We ran PBEsol on ordered Na$_{0.75}$Li$_{1.25}$O in P-43m, No. 215 (remark: doubtful) and found that its hole mass (harmonic mean over directions) is 1.566 m_e. We ran revPBE on GaBNP in P3m1 (-1.5% biaxial strain in the (0001) plane) and found that its hole mass (harmonic mean over directions) is 0.397 m_e. When BeZnS$_{2}$ in P-4m2, No. 115 (+1% uniaxial strain along [100]) is calculated with PBE, the hole mass (harmonic mean over directions) is 0.451 m_e, the energy relative to the unstrained cell is 0.599 meV/atom and the uniaxial stress, positive in tension is 1.176 GPa. We ran r²SCAN+D3(BJ) on GaAl$_{2}$P$_{3}$ in I-4m2, No. 119 (+0.8% uniaxial strain along [001]) and found that its hole mass (harmonic mean over directions) is 0.318 m_e, its energy relative to the unstrained cell is 0.375 meV/atom and its uniaxial stress, positive in tension is 0.769 GPa. When Li$_{2}$ZrN$_{2}$ in P-3m1, No. 164 (-1.6% biaxial strain in the (0001) plane) is calculated with PBE, the hole mass (harmonic mean over directions) is 0.518 m_e. We ran revPBE on O3-NaRhO$_{2}$ in R-3m, No. 166 (-4.5% biaxial strain in the (0001) plane, other dimensions held) and found that its hole mass (harmonic mean over directions) is 3.064 m_e, its energy relative to the unstrained cell is 52.07 meV/atom and its mean in-plane stress, positive in tension is -17.27 GPa. We ran PBEsol on HfSiC$_{2}$ in P3m1, No. 156 and found that its hole mass (harmonic mean over directions) is 0.916 m_e. We ran PBE+D3 on Si2As2O in Cmc21 and found that its hole mass (harmonic mean over directions) is 0.624 m_e.